compound	case	functional	Si-Si distance at the transition state (a bond that the reaction forms) [Å]	H-Si distance at the transition state (a bond that the reaction forms) [Å]	Si-H distance at the transition state (a bond that the reaction breaks) [Å]	lower bound on the transition state's imaginary frequency [cm-1]
bare Si(001)-2×1 surface	reaction SiH3Cl(g) → SiH2Cl* + H* (dissociative adsorption) at neighbouring atoms of two dimers in one row (bare Si and bare Si), 2.36 nm² cell	r2SCAN+rVV10	2.93	1.82	1.63	152